Calculated properties

| Compound | Case | Functional | Remark | 100 eV total electron ionisation (EI) cross-section [Å²] | 200 eV total electron ionisation (EI) cross-section [Å²] | 500 eV total electron ionisation (EI) cross-section [Å²] | 1000 eV total electron ionisation (EI) cross-section [Å²] |
|---|---|---|---|---|---|---|---|
| gaseous SnF3(NH2) | name: amidotrifluorotin | binary-encounter-Bethe (BEB) theory on G0W0 levels//ωB97X-D3(BJ) | not checked against measurements | 8.97 | 7.89 | 5.04 | 3.16 |
| gaseous AsH2(OMe) | name: methoxyarsine | binary-encounter-Bethe (BEB) theory on G0W0 levels//ωB97X-D3(BJ) | not checked against measurements | 9.13 | 7.18 | 4.18 | 2.53 |
| gaseous NbCl4(OtBu) | name: (tert-butoxo)tetrachloroniobium | binary-encounter-Bethe (BEB) theory on G0W0 levels//ωB97X-D3(BJ) | not checked against measurements | 30.0 | 23.6 | 13.7 | 8.28 |